First-principles data

Ga2AsBi in I-42d was studied in vdW-DF3-opt2, where its formation enthalpy equals -0.11 eV atom⁻¹. Rb2PbSn2Se4 in C2/m was studied in DFT-r2SCAN, where its formation enthalpy equals -0.85 eV atom⁻¹. Within PET-OMat-S (machine-learned potential), Co4PdNi in P3m1, trigonal is found to have a formation enthalpy of 0.05 eV atom⁻¹. NiBiTe in P3m1 was studied in r²SCAN+rVV10 (remark: doubtful: it includes the strain energy of another functional's geometry), where its formation enthalpy equals -0.17 eV atom⁻¹. Within DFT-PBEsol, Ru3Pt2Ni in P3m1 is found to have a formation enthalpy of 0.06 eV atom⁻¹. Ru5Ni3 in P-6m2, hexagonal was studied in r²SCAN+rVV10 (remark: doubtful: it includes the strain energy of another functional's geometry), where its formation enthalpy equals 0.14 eV atom⁻¹. A sheet of ordered Hf0.5Ti0.5SSe in C2/m, monoclinic (1L) was studied in SCAN+rVV10 (remark: doubtful: it includes the strain energy of another functional's geometry), where its formation enthalpy equals -1.47 eV atom⁻¹. Mg8Pd2Sn3 in Cmmm, orthorhombic was studied in DFT-PBEsol, where its formation enthalpy equals -0.29 eV atom⁻¹. Within DFT-PBEsol, Y3Sc3RhPb2 in P-62m is found to have a formation enthalpy of -0.58 eV atom⁻¹. Within r²SCAN-L, Zr3Zn3N in Fd-3m, cubic (remark: doubtful: it includes the strain energy of another functional's geometry) is found to have a formation enthalpy of -0.81 eV atom⁻¹. Sc2C in P-3m1 was studied in MS-PBEl (remark: doubtful: it includes the strain energy of another functional's geometry), where its formation enthalpy equals -0.46 eV atom⁻¹. Within vdW-DF3-opt2, Ca2AgC in Cmcm, orthorhombic (remark: doubtful: it includes the strain energy of another functional's geometry) is found to have a formation enthalpy of 0.14 eV atom⁻¹.